DFT (r2SCAN) gives Al1 Cl6 Cs2 Tl1 in Fm-3m (+1.5% equibiaxial strain in (111), other strain components zero) a hole effective mass (harmonic mean over directions) of 1.500 m_0, a total energy per atom referenced to zero strain of 1.510 meV atom⁻¹ and a mean in-plane stress (negative in compression) of 0.684 GPa.

rev-vdW-DF2 predicts that SnGeSe2 in Pmn21 (remark: doubtful) has a m_e* of 0.24 m_0.